Computed values

1. Ge5Si9 (space group Cm), [001]–[010] shear strain: +3.6%: GGA-PBE mean NN distance 2.383 angstrom, shortest center-to-vertex distance in the Ge coordination polyhedron 2.403 angstrom, longest Ge–neighbour distance in the first coordination sphere 2.490 angstrom